Calculated properties

## Cr₂Sn₂S₅ (space group Pc)
r2SCAN+rVV10 results
mean atomic volume: 20.2 Å³ per atom

## Ag3GaSnO5 (space group P2/c)
r2SCAN+rVV10 results
mean atomic volume: 13.2 Å³ per atom

## HfV₂Co (space group P2₁/m)
r²SCAN results
mean atomic volume: 14.5 Å³ per atom

## Be₆SiC₄ (space group R3m)
r²SCAN results
mean atomic volume: 7.6 Å³ per atom

## ilmenite-type zinc tin trioxide
r²SCAN results
mean atomic volume: 11.4 Å³ per atom

## AuGeNbO₅ (space group P2₁/c)
r²SCAN results
mean atomic volume: 13.4 Å³ per atom

## CsMnIrH₆ (space group P3m1)
r²SCAN results
mean atomic volume: 20.4 Å³ per atom

## CaCuMgVSe₄ (space group P1̄)
r²SCAN results
mean atomic volume: 22.4 Å³ per atom

## NiPt (space group Pmma)
r²SCAN results
mean atomic volume: 13.2 Å³ per atom

## VPt₂Al₃ (space group P2₁2₁2₁)
r²SCAN results
mean atomic volume: 14.9 Å³ per atom

## SrMnO₂(SO₄) (space group P2₁/m)
r2SCAN+U results
mean atomic volume: 12.9 Å³ per atom

## Fe₄Pt₃Ga (space group I4/mmm)
r²SCAN results
mean atomic volume: 13.7 Å³ per atom

## Ca₂SnPF₃ (space group P3̄m1)
r²SCAN results
mean atomic volume: 17.7 Å³ per atom

## BiRhRuO₆ (space group P1)
r2SCAN+rVV10 results
mean atomic volume: 11.7 Å³ per atom

## kesterite copper magnesium tin sulfide
r2SCAN+rVV10 results
mean atomic volume: 20.4 Å³ per atom

## Cu₃Mn₃O₈ (space group P4₃2₁2)
r2SCAN+rVV10 results
mean atomic volume: 9.9 Å³ per atom